Compound, Case, Method, Remark, "log10(r_net / s⁻¹) per site at 150 °C, competing reactions neglected", "log10(r_net / s⁻¹) per site at 250 °C, competing reactions neglected", "log10(r_net / s⁻¹) per site at 350 °C, competing reactions neglected"
"amorphous Si3N4 film surface with NH2 and NH site densities of 4.3 and 4.3 nm⁻², respectively", "reaction N-H* + Ru(EtCp)2 → N-Ru(EtCp)* + EtCpH (Ru(EtCp)2 = bis(ethylcyclopentadienyl)ruthenium) at a full inhibitor layer of CF3COOH (bound by CF3COOH + NH2* → C2O2F3* + NH3; 3.4 per nm²), less one molecule per cell,, 10 Pa gas pressure, 1.16 nm² cell", transition-state theory on rev-vdW-DF2//r²SCAN+rVV10, not checked against measurements; its edge-sharing tetrahedra may be unusually reactive; one patch of a glass that a learned potential made; the slab has a lower form; with estimated vibrations, -27.2, -22.3, -18.9